| formula | symmetry | system | method | largest on-site spin moment [μB] |
|---|---|---|---|---|
| barium calcium manganese oxide (BaCaMnO$_4$) | I4mm | in the BaSrMnO$_4$ lattice | vdW-DF | 2.494 |
| lithium yttrium ruthenium oxide (LiY$_2$RuO$_6$) | C2/m | - | TASK | 2.123 |